DFT results

Within transition-state theory on optB88-vdW//r²SCAN+rVV10, the reaction Mo(CO)6 → Mo(CO)5* + CO at a full inhibitor layer of 2,2,6,6-tetramethyl-3,5-heptanedione (enol) (bound by Hthd + OH* → C11H19O2* + H2O; 1.8 per nm²) on amorphous Al<sub>2</sub>O<sub>3</sub> surface with an OH density of 7.2 nm⁻² (1.11 nm² periodic slab, gas held at 10 Pa) (remark: not checked against measurements; a structure isn't fully relaxed; from a constrained structure, not a true saddle; one patch of a glass that a learned potential made; the final products' energy is unknown; the slab has a lower form; with estimated vibrations) is found to have a log10 of the net turnover frequency in s⁻¹ at 150 °C, neglecting competing reactions of -52.1, a log10 of the net turnover frequency in s⁻¹ at 250 °C, neglecting competing reactions of -42.2 and a log10 of the net turnover frequency in s⁻¹ at 350 °C, neglecting competing reactions of -35.5. Within transition-state theory on r²SCAN+rVV10, the reaction N-H* + ZrCl4 → N-ZrCl3* + HCl on amorphous Si<sub>3</sub>N<sub>4</sub> surface with 4.3 NH<sub>2</sub> nm⁻² and 4.3 NH nm⁻² (1.16 nm² periodic slab, gas held at 10 Pa) (remark: this method missed its lab check on sticking probabilities; an unconfirmed saddle; its edge-sharing tetrahedra may be unusually reactive; one patch of a glass that a learned potential made; the slab has a lower form; with estimated vibrations) is found to have a log10 of the net turnover frequency in s⁻¹ at 150 °C, neglecting competing reactions of -1.1, a log10 of the net turnover frequency in s⁻¹ at 250 °C, neglecting competing reactions of 1.7, a log10 of the net turnover frequency in s⁻¹ at 350 °C, neglecting competing reactions of 3.4 and a log10 of the net turnover frequency in s⁻¹ at 450 °C, neglecting competing reactions of 3.9. Within transition-state theory on r²SCAN+rVV10, the reaction [CH3S]* + Mo(CO)6 → [CH3S]Mo(CO)5* + CO at a full inhibitor layer of methanethiol (bound by MeSH → CH3S* + ½ H2; 7.8 per nm²) on bare Mo(110) surface (1.54 nm² periodic slab, gas held at 10 Pa) (remark: not checked against measurements; a product has no bond to the surface, and might desorb; from a constrained structure, not a true saddle; with estimated vibrations) is found to have a log10 of the net turnover frequency in s⁻¹ at 150 °C, neglecting competing reactions of -24.1, a log10 of the net turnover frequency in s⁻¹ at 250 °C, neglecting competing reactions of -20.2 and a log10 of the net turnover frequency in s⁻¹ at 350 °C, neglecting competing reactions of -17.5. Within transition-state theory on ωB97M-V//r²SCAN+rVV10, the reaction [C2H3O2]* + WF6 → F* + [C2H3O2]WF5 at a full inhibitor layer of acetic acid (bound by AcOH + OH* → C2H3O2* + H2O; 3.4 per nm²), less one molecule per cell, on amorphous SiO<sub>2</sub> surface with an OH density of 4.1 nm⁻² (1.45 nm² periodic slab, gas held at 10 Pa) (remark: not checked against measurements; an unconfirmed saddle; one patch of a glass that a learned potential made; the slab has a lower form; with estimated vibrations) is found to have a log10 of the net turnover frequency in s⁻¹ at 250 °C, neglecting competing reactions of -5.7, a log10 of the net turnover frequency in s⁻¹ at 400 °C, neglecting competing reactions of -4.9 and a log10 of the net turnover frequency in s⁻¹ at 550 °C, neglecting competing reactions of -4.3. Within transition-state theory on r²SCAN+rVV10, the reaction Si-H* + MoO2Br2 → Si-(MoO2Br2·H)* on H-passivated Si(100)-2×1 with each dimer atom bonded to one H (1.18 nm² periodic slab, gas held at 10 Pa) (remark: this method missed its lab check on sticking probabilities; the product can fall back, so it assumes a further step that takes 1 s; with estimated vibrations) is found to have a log10 of the net turnover frequency in s⁻¹ at 150 °C, neglecting competing reactions of -7.0, a log10 of the net turnover frequency in s⁻¹ at 250 °C, neglecting competing reactions of -8.3, a log10 of the net turnover frequency in s⁻¹ at 350 °C, neglecting competing reactions of -9.1 and a log10 of the net turnover frequency in s⁻¹ at 450 °C, neglecting competing reactions of -9.7. The reaction Mo(cht)(CO)3 → Mo(cht)(CO)2* + CO (Mo(cht)(CO)3 = tricarbonyl(cycloheptatriene)molybdenum) on TiN(111), with a full layer of O in the places of the next N, and H on one O in three (0.93 nm² cell, gas at 10 Pa) was studied in transition-state theory on optB88-vdW//r²SCAN+rVV10 (remark: r2SCAN+rVV10 missed its lab check on sticking probabilities; a higher saddle may lie on the way), where its log10 of the net turnover frequency in s⁻¹ at 150 °C, neglecting competing reactions equals -8.7, its log10 of the net turnover frequency in s⁻¹ at 250 °C, neglecting competing reactions equals -7.4, its log10 of the net turnover frequency in s⁻¹ at 350 °C, neglecting competing reactions equals -6.4 and its log10 of the net turnover frequency in s⁻¹ at 450 °C, neglecting competing reactions equals -5.7. Within transition-state theory on r²SCAN+rVV10, the reaction HfCp(NMe2)3 → C11H22HfN3* + H* (by C-H scission; HfCp(NMe2)3 = (cyclopentadienyl)tris(dimethylamido)hafnium) at a full inhibitor layer of 2,2,6,6-tetramethyl-3,5-heptanedione (enol) (bound by Hthd → C11H19O2* + ½ H2; 1.9 per nm²), less one molecule per cell, on bare Ru(0001) (1.57 nm² cell, gas at 10 Pa) (remark: not checked against measurements; assumes that the H is carried off; the inhibitors move aside, over an unknown barrier; with estimated vibrations) is found to have a log10 of the net turnover frequency in s⁻¹ at 150 °C, neglecting competing reactions of 3.6, a log10 of the net turnover frequency in s⁻¹ at 250 °C, neglecting competing reactions of 4.1 and a log10 of the net turnover frequency in s⁻¹ at 350 °C, neglecting competing reactions of 4.0. The reaction O-H* + HfCp(NMe2)3 → O-Hf(C5H5)(NMe2)2* + HNMe2 (HfCp(NMe2)3 = (cyclopentadienyl)tris(dimethylamido)hafnium) at a full inhibitor layer of acetylacetone (enol) (bound by Hacac + OH* → C5H7O2* + H2O; 3.3 per nm²) on amorphous HfO2 with 6.7 OH per nm² (1.19 nm² cell, gas at 10 Pa) was studied in transition-state theory on ωB97M-V//r²SCAN+rVV10 (remark: not checked against measurements; a higher saddle may lie on the way; a surface atom is drawn up, over an unknown barrier; an unconfirmed saddle; one patch of a glass that a learned potential made; with estimated vibrations), where its log10 of the net turnover frequency in s⁻¹ at 150 °C, neglecting competing reactions equals -26.8, its log10 of the net turnover frequency in s⁻¹ at 250 °C, neglecting competing reactions equals -23.1 and its log10 of the net turnover frequency in s⁻¹ at 350 °C, neglecting competing reactions equals -20.5. Within transition-state theory on optB88-vdW//r²SCAN+rVV10, the reaction [C4H7O]* + Hf(MeCp)2Me(OMe) → Me* + [C4H7O]Hf(MeCp)2(OMe)* (Hf(MeCp)2Me(OMe) = methoxo(methyl)bis(methylcyclopentadienyl)hafnium) at a full inhibitor layer of butanal (bound by butanal → C4H7O* + ½ H2; 4.0 per nm²) on bare W(110) surface (1.48 nm² periodic slab, gas held at 10 Pa) (remark: not checked against measurements; a product has no bond to the surface, and might desorb; from a constrained structure, not a true saddle; with estimated vibrations) is found to have a log10 of the net turnover frequency in s⁻¹ at 150 °C, neglecting competing reactions of -25.1, a log10 of the net turnover frequency in s⁻¹ at 250 °C, neglecting competing reactions of -21.3 and a log10 of the net turnover frequency in s⁻¹ at 350 °C, neglecting competing reactions of -18.7. Within transition-state theory on r²SCAN+rVV10, the reaction [C2H3O2]* + Ru(tmm)(CO)3 → [C2H3O2]Ru(tmm)(CO)2* + CO (Ru(tmm)(CO)3 = tricarbonyl(trimethylenemethane)ruthenium) at a full inhibitor layer of acetic acid (bound by AcOH + OH* → C2H3O2* + H2O; 3.9 per nm²) on amorphous Ta2O5 with 4.7 OH per nm² (1.27 nm² cell, gas at 10 Pa) (remark: not checked against measurements; from a constrained structure, not a true saddle; one patch of a glass that a learned potential made; the slab has a lower form; with estimated vibrations) is found to have a log10 of the net turnover frequency in s⁻¹ at 150 °C, neglecting competing reactions of -14.7, a log10 of the net turnover frequency in s⁻¹ at 250 °C, neglecting competing reactions of -12.0 and a log10 of the net turnover frequency in s⁻¹ at 350 °C, neglecting competing reactions of -10.1. Within transition-state theory on HSE06-D3(BJ)//r²SCAN+rVV10, the reaction Ru(EtCp)2 → C14H17Ru* + H* (by C-H scission, and then H2O leaves to the gas; Ru(EtCp)2 = bis(ethylcyclopentadienyl)ruthenium) at a full inhibitor layer of bis(dimethylamino)dimethylsilane (bound by SiMe2(NMe2)2 + H* → SiC4H12N* + C2H7N; 1.4 per nm²), less one molecule per cell, on Cu<sub>2</sub>O(100) with 5.6×10¹⁴ cm⁻² bridging OH (copper native oxide model) (1.43 nm² periodic slab, gas held at 10 Pa) (remark: not checked against measurements; with estimated vibrations) is found to have a log10 of the net turnover frequency in s⁻¹ at 150 °C, neglecting competing reactions of -6.0, a log10 of the net turnover frequency in s⁻¹ at 250 °C, neglecting competing reactions of -3.7 and a log10 of the net turnover frequency in s⁻¹ at 350 °C, neglecting competing reactions of -3.2. Within transition-state theory on optB88-vdW//r²SCAN+rVV10, the reaction HfCl4 → HfCl3* + Cl* on H-covered Co(0001) (1 ML, fcc sites) (0.84 nm² periodic slab, gas held at 10 Pa) (remark: r2SCAN+rVV10 missed its lab check on sticking probabilities; a higher saddle may lie on the way; another reaction may be faster; the product can fall back, so it assumes a further step that takes 1 s) is found to have a log10 of the net turnover frequency in s⁻¹ at 150 °C, neglecting competing reactions of -18.9, a log10 of the net turnover frequency in s⁻¹ at 250 °C, neglecting competing reactions of -17.7, a log10 of the net turnover frequency in s⁻¹ at 350 °C, neglecting competing reactions of -16.9 and a log10 of the net turnover frequency in s⁻¹ at 450 °C, neglecting competing reactions of -16.4. The reaction Hthd → thd* + H* (by O-H scission; Hthd = 2,2,6,6-tetramethyl-3,5-heptanedione (enol)) on bare Cu(111) (1.48 nm² cell, gas at 10 Pa) was studied in transition-state theory on r²SCAN+rVV10 (remark: this method missed its lab check on sticking probabilities; assumes that the H is carried off), where its log10 of the net turnover frequency in s⁻¹ at 150 °C, neglecting competing reactions equals 1.2, its log10 of the net turnover frequency in s⁻¹ at 250 °C, neglecting competing reactions equals 1.0, its log10 of the net turnover frequency in s⁻¹ at 350 °C, neglecting competing reactions equals 0.8 and its log10 of the net turnover frequency in s⁻¹ at 450 °C, neglecting competing reactions equals 0.8. The reaction [C6H5N]H* + Ti(NMe2)4 → [C6H5N]Ti(NMe2)3* + HNMe2 (Ti(NMe2)4 = tetrakis(dimethylamido)titanium) at a full inhibitor layer of aniline (bound by aniline + OH* → C6H6N* + H2O; 2.7 per nm²) on amorphous TiO<sub>2</sub> surface with an OH density of 4.1 nm⁻² (1.46 nm² periodic slab, gas held at 10 Pa) was studied in transition-state theory on rev-vdW-DF2//r²SCAN+rVV10 (remark: not checked against measurements; one patch of a glass that a learned potential made; with estimated vibrations), where its log10 of the net turnover frequency in s⁻¹ at 150 °C, neglecting competing reactions equals -8.8, its log10 of the net turnover frequency in s⁻¹ at 250 °C, neglecting competing reactions equals -8.4 and its log10 of the net turnover frequency in s⁻¹ at 350 °C, neglecting competing reactions equals -8.1.